1. Nb3Te (Pm-3n): DFT (PBEsol) near-Fermi-level density of states (DOS, window half-width ≈ 0.4 eV) 0.529 states/eV per atom
2. Sr-Mg-Ag-Zn compound SrMgAg2Zn2 (P-3m1), (11-20)-oriented surface, slab thickness = 4.5 Å: HSE06 hybrid DFT (remark: doubtful) near-Fermi-level density of states (DOS, window half-width ≈ 0.2 eV) 0.372 states/eV per atom
3. ZrPt7Ge2 (I4/mmm), (100) surface, 8.0 Å film: mBEEF electron work function 5.06 eV
4. palladium nickel boride (PdNi2B) (Cmcm): r2SCAN meta-GGA mass density 9.489 g/cm3, avg. NN distance rNN 2.089 Å, lattice parameter along the a axis 2.962 Å, unit-cell parameter b 8.319 Å, unit-cell parameter c 6.665 Å, average distance d_avg from Pd to the 15 nearest atoms 2.625 Å